According to SevenNet-0 (machine-learned potential), ordered Ge₁.₅Si₁.₅N₄ (R-3m, No. 166) (+1.5% (0001) biaxial strain, out-of-plane dimension fixed) has an E_strain of 8.686 meV/atom and a mean in-plane stress σ_∥ (positive = tensile) of 9.344 GPa.
According to DFT (PBE), MgCd₂Mn₃Te₆ (P4/mmm, No. 123) has a magnetization M of 1.17 μ_B/atom.
At the DFT (PBEsol) level, TaCrMo₂N₄ (P-6m2, No. 187) shows a N(E) within ~0.2 eV of E_F of 0.466 states/eV per atom.
At the DFT (PBE) level, HfSiC2 (P3m1) (-1.5% biaxial strain in the (11-20) plane, other dimensions held) shows an E_strain of 7.812 meV/atom and a mean in-plane stress σ_∥ (positive = tensile) of -6.451 GPa.
According to rev-vdW-DF2, Ge (P63/mmc) (remark: doubtful) has a mean Fermi velocity ⟨v_F⟩ of 12.87 10⁵ m/s.
At the DFT (r2SCAN) level, BaPbSn₂O₆ (P4/mmm, No. 123) shows a mean atomic volume of 13.8 A^3/atom.
According to DFT (PBEsol), Cd3SSe2 (I-4m2) has a mean atomic volume of 27.0 A^3/atom.
At the DFT (PBEsol) level, Cs2AuAsI6 (P4/mmm) shows a mean atomic volume of 38.3 A^3/atom.
According to DFT (PBEsol), Ca₃MnReSe₇ (I4mm, No. 107) has a magnetization M of 0.34 μ_B/atom.
According to DFT (PBEsol), LiCaGa (P-6m2) has a C33 of 35.07 GPa, a C44 of 9.87 GPa, a ν_VRH of 0.294, a longitudinal sound speed in the polycrystalline material of 4.009 km s⁻¹, a v_t (polycrystal) of 2.166 km s⁻¹ and a Debye temperature (elastic) of 255.2 K.
Experimentally, GaAs (F-43m) has a band gap of 1.43 eV (bulk). According to GW (G0W0@PBE), zinc-blende GaAs (F-43m) has a calculated bandgap of 0.97 eV.
According to DFT (r2SCAN), ScPb₂NbO₆ (Pmm2, No. 25) (+0.8% uniaxial deformation along [010]) (remark: doubtful) has a smallest first-neighbour distance of niobium of 1.816 angstrom.